| Crystal | Space group | System | Method | Remark | Isotropic hyperfine coupling constant a_iso for ¹¹⁵In [MHz] | ¹¹⁵In dipolar hyperfine coupling T (A∥ = A_iso + 2T) [MHz] |
|---|---|---|---|---|---|---|
| bixbyite In2O3 | Ia-3 | Si on In's site next to interstitial O, charge +2, spin 1/2, on the In site with 6 O at a mean 2.19 Å, about C1 symmetry, nucleus: In with 6 O at 2.10 to 2.31 Å, 3.22 Å from the atom with the most spin | HSE06 hybrid DFT | the isotropic part lacks core polarization | -28.9 | 2.15 |